First-principles data

1. K3Tl2Br5 (space group C2/m): r2SCAN+rVV10 electron effective mass for density of states calculations 1.3 m0, conduction-band effective DOS at 300 K 3.8e+19 cm^-3, energy of the next conduction band above the lowest one 0.33 eV, hole effective mass mp* 3.7 m0, DOS effective mass m*_DOS (holes) 3.6 m0, NV (300 K) 1.7e+20 cm^-3
2. BrCrLaO₄ (space group C2/m, #12): r2SCAN electron effective mass for density of states calculations 12 m0, conduction-band effective DOS at 300 K 1e+21 cm^-3, energy of the next conduction band above the lowest one 0.00 eV, hole effective mass mp* 1.2 m0, DOS effective mass m*_DOS (holes) 8.2 m0, NV (300 K) 5.9e+20 cm^-3
3. F₅NaORb₂Zr (space group I4mm, #107): r2SCAN electron effective mass for density of states calculations 8.6 m0, conduction-band effective DOS at 300 K 6.3e+20 cm^-3, energy of the next conduction band above the lowest one 0.34 eV, hole effective mass mp* 6.1 m0, DOS effective mass m*_DOS (holes) 11 m0, NV (300 K) 9.2e+20 cm^-3
4. AlAsOYb (space group Pmc2₁, #26): r2SCAN electron effective mass for density of states calculations 0.81 m0, conduction-band effective DOS at 300 K 1.8e+19 cm^-3, energy of the next conduction band above the lowest one 0.18 eV, hole effective mass mp* 10 m0, DOS effective mass m*_DOS (holes) 11 m0, NV (300 K) 8.7e+20 cm^-3
5. Br₃CuSn (space group C2/m, #12): r2SCAN+rVV10 electron effective mass for density of states calculations 1.2 m0, conduction-band effective DOS at 300 K 3.5e+19 cm^-3, energy of the next conduction band above the lowest one 0.59 eV, hole effective mass mp* 6.5 m0, DOS effective mass m*_DOS (holes) 8.9 m0, NV (300 K) 6.6e+20 cm^-3
6. CuLa₂S₅Y (space group Pnma, #62): r2SCAN electron effective mass for density of states calculations 0.76 m0, conduction-band effective DOS at 300 K 1.7e+19 cm^-3, energy of the next conduction band above the lowest one 0.19 eV, hole effective mass mp* 2.4 m0, DOS effective mass m*_DOS (holes) 2.7 m0, NV (300 K) 1.1e+20 cm^-3
7. C₈H₂₄MnN₂Se₁₀Sn₄ (space group I-4, #82): r2SCAN+rVV10 electron effective mass for density of states calculations 0.55 m0, conduction-band effective DOS at 300 K 1e+19 cm^-3, energy separation to the next conduction band of the same spin 0.22 eV, hole effective mass mp* 11 m0, DOS effective mass m*_DOS (holes) 4.5 m0, NV (300 K) 2.4e+20 cm^-3
8. InV3O8 (space group P1): r2SCAN+U electron effective mass for density of states calculations 6.2 m0, conduction-band effective DOS at 300 K 3.9e+20 cm^-3, energy separation to the next conduction band of the same spin 0.08 eV, energy offset to the CBM of the other spin channel 0.21 eV, hole effective mass mp* 3.3 m0, DOS effective mass m*_DOS (holes) 2.5 m0
9. CsPuSnSe3 (space group P21/m): r2SCAN+rVV10 electron effective mass for density of states calculations 3.2 m0, conduction-band effective DOS at 300 K 1.5e+20 cm^-3, energy separation to the next conduction band of the same spin 0.00 eV, energy offset to the CBM of the other spin channel 0.11 eV, hole effective mass mp* 1.2 m0, DOS effective mass m*_DOS (holes) 1.9 m0
10. Br₄Cs₂S₂U (space group C2/m, #12): r2SCAN+rVV10 electron effective mass for density of states calculations 33 m0, conduction-band effective DOS at 300 K 4.8e+21 cm^-3, energy of the next conduction band above the lowest one 0.04 eV, hole effective mass mp* 6.1 m0, DOS effective mass m*_DOS (holes) 13 m0, NV (300 K) 1.2e+21 cm^-3
11. EuMgNa₂Sb₂ (space group Pmc2₁, #26): r2SCAN+rVV10 electron effective mass for density of states calculations 0.60 m0, conduction-band effective DOS at 300 K 1.2e+19 cm^-3, energy separation to the next conduction band of the same spin 0.28 eV, energy offset to the CBM of the other spin channel 0.20 eV, hole effective mass mp* 3.3 m0, DOS effective mass m*_DOS (holes) 2.5 m0
12. Ac₂K₃SmTe₆ (space group C2/m, #12): r2SCAN+rVV10 electron effective mass for density of states calculations 1.1 m0, conduction-band effective DOS at 300 K 3e+19 cm^-3, energy of the next conduction band above the lowest one 0.24 eV, hole effective mass mp* 0.80 m0, DOS effective mass m*_DOS (holes) 1.2 m0, NV (300 K) 3.1e+19 cm^-3
13. LiAuF5 (space group P-1): r2SCAN electron effective mass for density of states calculations 22 m0, conduction-band effective DOS at 300 K 2.7e+21 cm^-3, energy of the next conduction band above the lowest one 0.00 eV, hole effective mass mp* 11 m0, DOS effective mass m*_DOS (holes) 16 m0, NV (300 K) 1.5e+21 cm^-3
14. HfS₈Zr₃ (space group R-3m, #166): r2SCAN+rVV10 electron effective mass for density of states calculations 1.0 m0, conduction-band effective DOS at 300 K 2.5e+19 cm^-3, energy of the next conduction band above the lowest one 0.02 eV, hole effective mass mp* 0.89 m0, DOS effective mass m*_DOS (holes) 3.1 m0, NV (300 K) 1.4e+20 cm^-3
15. BaCs₂Cu₂F₇ (space group I4/mmm, #139): r2SCAN electron effective mass for density of states calculations 5.5 m0, conduction-band effective DOS at 300 K 3.2e+20 cm^-3, energy separation to the next conduction band of the same spin 2.19 eV, hole effective mass mp* 14 m0, DOS effective mass m*_DOS (holes) 11 m0, NV (300 K) 9.8e+20 cm^-3
16. Bi₂CaLi₂Sr (space group P-3m1, #164): r2SCAN+rVV10 electron effective mass for density of states calculations 1.2 m0, conduction-band effective DOS at 300 K 3.2e+19 cm^-3, energy of the next conduction band above the lowest one 1.01 eV, hole effective mass mp* 0.18 m0, DOS effective mass m*_DOS (holes) 0.27 m0, NV (300 K) 3.5e+18 cm^-3
17. Se₄SnTl₄ (space group P2₁/c, #14): r2SCAN+rVV10 electron effective mass for density of states calculations 1.5 m0, conduction-band effective DOS at 300 K 4.4e+19 cm^-3, energy of the next conduction band above the lowest one 0.00 eV, hole effective mass mp* 1.2 m0, DOS effective mass m*_DOS (holes) 2.9 m0, NV (300 K) 1.2e+20 cm^-3
18. K₁₁LiMn₄O₁₆ (space group I-42m, #121): r2SCAN+U electron effective mass for density of states calculations 19 m0, conduction-band effective DOS at 300 K 2.1e+21 cm^-3, energy separation to the next conduction band of the same spin 0.06 eV, hole effective mass mp* 16 m0, DOS effective mass m*_DOS (holes) 12 m0, NV (300 K) 1.1e+21 cm^-3
19. Cl₈HfKNa₂ (space group P2/m, #10): r2SCAN+rVV10 electron effective mass for density of states calculations 4.7 m0, conduction-band effective DOS at 300 K 2.6e+20 cm^-3, energy separation to the next conduction band of the same spin 3.48 eV, hole effective mass mp* 0.28 m0, DOS effective mass m*_DOS (holes) 4.2 m0, NV (300 K) 2.2e+20 cm^-3
20. Br₄HgK₂ (space group Pbam, #55): r2SCAN+rVV10 electron effective mass for density of states calculations 0.50 m0, conduction-band effective DOS at 300 K 8.9e+18 cm^-3, energy of the next conduction band above the lowest one 0.67 eV, hole effective mass mp* 1.6 m0, DOS effective mass m*_DOS (holes) 1.7 m0, NV (300 K) 5.7e+19 cm^-3
21. Ca₂S₅Sb₂ (space group P2₁/c, #14): r2SCAN+rVV10 electron effective mass for density of states calculations 2.4 m0, conduction-band effective DOS at 300 K 9.4e+19 cm^-3, energy of the next conduction band above the lowest one 0.00 eV, hole effective mass mp* 0.44 m0, DOS effective mass m*_DOS (holes) 1.4 m0, NV (300 K) 4.3e+19 cm^-3
22. CdMn3Br8 (space group R-3m): r2SCAN+U+rVV10 electron effective mass for density of states calculations 0.46 m0, conduction-band effective DOS at 300 K 7.8e+18 cm^-3, energy separation to the next conduction band of the same spin 0.43 eV, hole effective mass mp* 2.8 m0, DOS effective mass m*_DOS (holes) 5.6 m0, NV (300 K) 3.4e+20 cm^-3
23. CeFH₂O₂ (space group P2₁/m, #11): r2SCAN+U electron effective mass for density of states calculations 43 m0, conduction-band effective DOS at 300 K 7e+21 cm^-3, energy separation to the next conduction band of the same spin 0.00 eV, splitting between the top valence band and the next same-spin band 0.00 eV
24. Br₃Cs₂K₅O₂ (space group I4/mmm, #139): r2SCAN+rVV10 electron effective mass for density of states calculations 0.40 m0, conduction-band effective DOS at 300 K 6.2e+18 cm^-3, energy of the next conduction band above the lowest one 0.51 eV, hole effective mass mp* 2.4 m0, DOS effective mass m*_DOS (holes) 5.7 m0, NV (300 K) 3.4e+20 cm^-3
25. PRbSe₆ (space group Pca2₁, #29): r2SCAN+rVV10 electron effective mass for density of states calculations 6.9 m0, conduction-band effective DOS at 300 K 4.6e+20 cm^-3, energy of the next conduction band above the lowest one 0.00 eV, hole effective mass mp* 2.9 m0, DOS effective mass m*_DOS (holes) 7.0 m0, NV (300 K) 4.6e+20 cm^-3
26. CaCl₆CoCs₂ (space group Fm-3m, #225): r2SCAN+U+rVV10 electron effective mass for density of states calculations 11 m0, conduction-band effective DOS at 300 K 8.9e+20 cm^-3, energy separation to the next conduction band of the same spin 0.62 eV, hole effective mass mp* 4.6 m0, DOS effective mass m*_DOS (holes) 10 m0, NV (300 K) 8.1e+20 cm^-3
27. AsInRb (space group C2/m, #12): r2SCAN+rVV10 electron effective mass for density of states calculations 0.54 m0, conduction-band effective DOS at 300 K 9.9e+18 cm^-3, energy of the next conduction band above the lowest one 0.92 eV, hole effective mass mp* 0.94 m0, DOS effective mass m*_DOS (holes) 1.7 m0, NV (300 K) 5.7e+19 cm^-3
28. RbNaZnBr4 (space group P21/m): r2SCAN+rVV10 electron effective mass for density of states calculations 0.36 m0, conduction-band effective DOS at 300 K 5.5e+18 cm^-3, energy of the next conduction band above the lowest one 1.13 eV, hole effective mass mp* 1.5 m0, DOS effective mass m*_DOS (holes) 3.1 m0, NV (300 K) 1.3e+20 cm^-3
29. AgGaSeS (space group Cc): r2SCAN electron effective mass for density of states calculations 0.15 m0, conduction-band effective DOS at 300 K 1.4e+18 cm^-3, energy of the next conduction band above the lowest one 1.64 eV, hole effective mass mp* 0.67 m0, DOS effective mass m*_DOS (holes) 0.84 m0, NV (300 K) 1.9e+19 cm^-3
30. double perovskite Ca2FeWO6 (space group P21/c): r2SCAN+U electron effective mass for density of states calculations 2.3 m0, conduction-band effective DOS at 300 K 8.6e+19 cm^-3, energy separation to the next conduction band of the same spin 0.00 eV, hole effective mass mp* 8.2 m0, DOS effective mass m*_DOS (holes) 14 m0, NV (300 K) 1.4e+21 cm^-3
31. F₈PbSr₃ (space group I4/mmm, #139): r2SCAN electron effective mass for density of states calculations 1.2 m0, conduction-band effective DOS at 300 K 3.4e+19 cm^-3, energy of the next conduction band above the lowest one 0.63 eV, hole effective mass mp* 3.3 m0, DOS effective mass m*_DOS (holes) 6.0 m0, NV (300 K) 3.7e+20 cm^-3
32. C₁₆H₁₁BrN₂O₃ (space group P-1, #2): r2SCAN+rVV10 electron effective mass for density of states calculations 9.6 m0, conduction-band effective DOS at 300 K 7.5e+20 cm^-3, energy of the next conduction band above the lowest one 0.05 eV, hole effective mass mp* 4.0 m0, DOS effective mass m*_DOS (holes) 3.7 m0, NV (300 K) 1.8e+20 cm^-3